## orthorhombic-I ZrO2 (Pbca), (001) biaxial strain, ε = -0.8%
HSE06 results
calculated band gap: 5.47 eV
measured: unstrained ZrO2 (phase not stated): band gap = 5.8 eV